DFT results

r2SCAN predicts that a two-dimensional crystal of ScGeBiTe4 (+0.75% in-plane biaxial strain) has an orientationally averaged effective hole mass (harmonic average) of 0.482 m_0, a strain energy of 0.734 meV/atom and a mean normal membrane stress (tension positive) of 0.831 N/m.

SCAN predicts that Ba6AlBiSb in P-6 has a density of electronic states g(E) within roughly 0.2 eV on either side of the Fermi level of 0.911 states/eV per atom.

r2SCAN gives Ba2PdS in Fd-3m an effective mass of electrons of 0.35 m_0.

LDA predicts that SiS2 in P42/nmc (keeping the GeS2 lattice) has a calculated electronic band gap of 1.25 eV.